Simulation summary

| formula | space group | method | result |
|---|---|---|---|
| Ti6WAl5 | Cmmm | r²SCAN | interband ε2 averaged over 800–2500 nm 39 |
| orthorhombic BaSn4 | Cmcm | r²SCAN | Ba 5d partial density of states at the Fermi level per eV per Ba atom 0.37; Sn 5s partial density of states at the Fermi level per eV per Sn atom 0.068; Sn 5p partial density of states at the Fermi level per eV per Sn atom 0.43 |
| monoclinic TlBiO2 | C2/c | r²SCAN+rVV10 | energy above the convex hull 31 meV/atom; E_coh per atom 3.73 eV per atom; mass density 9.05 g/cc; formation enthalpy with spin-orbit coupling -0.954 eV per atom |
| monoclinic Ag6Au3Sn | P21/m | r²SCAN | Ag 4d partial density of states at the Fermi level per eV per Ag atom 0.048; Au 5d partial density of states at the Fermi level per eV per Au atom 0.068; Sn 5s partial density of states at the Fermi level per eV per Sn atom 0.10; Sn 5p partial density of states at the Fermi level per eV per Sn atom 0.56 |
| TiNb3Ir4 | P4/mmm | r²SCAN | mean Bader effective charge QB of Ti 1.56 e; mean Bader effective charge QB of Nb 1.23 e; mean Bader effective charge QB of Ir -1.31 e |
| γ-selenium dioxide | - | r²SCAN+rVV10 shifted to the HSE06 gap | E_onset (direct absorption, α = 1/μm) 5.45 eV; calculated absorption onset relative to the band gap 0.33 eV; E_onset (direct absorption, α = 10/μm) 5.54 eV; α at 589 nm (direct transitions only) 0.00 per μm; ideal solar cell efficiency for a 0.5 μm thick absorber with direct absorption only 0.0 % |
| tetragonal Y4Mg | I4/mmm | r²SCAN | imaginary part of the dielectric constant due to interband transitions at 0.5 eV 36; imaginary part of the dielectric constant due to interband transitions at 0.75 eV 31; imaginary part of the dielectric constant due to interband transitions at 1 eV 25; imaginary part of the dielectric constant due to interband transitions at 1.25 eV 28; imaginary part of the dielectric constant due to interband transitions at 1.5 eV 19; imaginary part of the dielectric constant due to interband transitions at 2 eV 16 |
| cubic CrMnRhGa | F-43m | r²SCAN | mean Bader effective charge QB of Cr 0.55 e; mean Bader effective charge QB of Mn 0.52 e; mean Bader effective charge QB of Rh -1.11 e; mean Bader effective charge QB of Ga 0.04 e |